DFT results

In₂SnS in I-42d (uniaxial [110] strain of +2.25%, laterally clamped) was studied in GGA-PBEsol (remark: without LO-TO splitting), where its top optical phonon equals 219 cm-1.
MgCd₄O₅ in I4/m (under biaxial strain of +1% in the (100) plane) was studied in GGA-PBEsol (remark: without LO-TO splitting), where its top optical phonon equals 428 cm-1.
Within r2SCAN meta-GGA, SrCaYAgSe₄ in P2/m (under biaxial strain of -1.6% in the (001) plane) (remark: without LO-TO splitting) is found to have a top optical phonon of 238 cm-1.
Within GGA-PBEsol, L12 TaCo3 in Pm-3m (+0.8% biaxial strain in the (111) plane) (remark: without LO-TO splitting) is found to have a top optical phonon of 264 cm-1.
Within MACE-MPA-0 (machine-learned potential), In₂GeO in I-42d (remark: without LO-TO splitting) is found to have a top optical phonon of 288 cm-1.
Nb₅Mo₃ in P4/mmm (at 3 GPa) was studied in HSE06 hybrid DFT (remark: without LO-TO splitting), where its top optical phonon equals 263 cm-1.
Within GGA-PBEsol, Cs₄AgI₃ in Cmmm (remark: without LO-TO splitting) is found to have a top optical phonon of 66 cm-1.
Within GGA-PBEsol, MgHf2C in R-3m (remark: without LO-TO splitting) is found to have a top optical phonon of 608 cm-1.
SrAlInSnO₆ in R3 (under biaxial strain of +1% in the (11-20) plane) was studied in GGA-PBEsol (remark: without LO-TO splitting), where its top optical phonon equals 573 cm-1.
InGa₄N₃Sb₂ in R3m was studied in SevenNet-l3i5 (machine-learned potential) (remark: without LO-TO splitting), where its top optical phonon equals 543 cm-1.
SrPd₄O₈ in R-3m was studied in MACE-MPA-0 (machine-learned potential) (remark: without LO-TO splitting), where its top optical phonon equals 493 cm-1.
Within HSE06 hybrid DFT, OsNi₅ in Cmmm (remark: without LO-TO splitting) is found to have a top optical phonon of 276 cm-1.
Within SOGGA, In5As4Sb in I-4m2 (+2.4% uniaxial strain along [001]) (remark: without LO-TO splitting) is found to have a top optical phonon of 220 cm-1.
Within PET-OMat-S (machine-learned potential), AlInGaBAs₄ in Pm (at 6 GPa) (remark: without LO-TO splitting) is found to have a top optical phonon of 594 cm-1.
Pb₂MgSnTe₄ in R3m was studied in PET-MAD-S 1.6 (machine-learned potential) (remark: without LO-TO splitting), where its top optical phonon equals 203 cm-1.
Within PET-MAD-S 1.6+D3(BJ) (machine-learned potential), Cs₂SN₂ in R-3m (remark: without LO-TO splitting) is found to have a top optical phonon of 2334 cm-1.